Computed values

At the DFT-r2SCAN level, the (0 0 1) surface plane of CrB-type NbB (slab thickness = 9.5 Å) shows a DOS within ~0.2 eV of E$_{F}$ of 0.265 states/eV per atom.

According to rev-vdW-DF2, a two-dimensional structure of ordered SnS$_{0.5}$SeTe$_{0.5}$ (space group Pm, #6) (2 monolayers) has a DOS within ~0.2 eV of E$_{F}$ of 0.170 states/eV per atom.

According to DFT-PBE, the (11-20) surface plane of ordered InP$_{0.5}$As$_{0.5}$ (space group R-3m, #166) (slab thickness = 5.9 Å) has a DOS within ~0.2 eV of E$_{F}$ of 0.764 states/eV per atom.

According to DFT-PBE, a (100)-oriented film of PtZnAl$_{4}$ (~9 Å thick, outermost Al replaced by Ga) has a DOS within ~0.2 eV of E$_{F}$ of 0.352 states/eV per atom.